compound, space group, functional, remark, mixing energy relative to CuInSeS and CuInTeS in the P1 structure [meV/atom]
Cu4In4Te3SeS4, P1, PBEsol+U, doubtful: it includes the strain energy of another functional's geometry, 4.255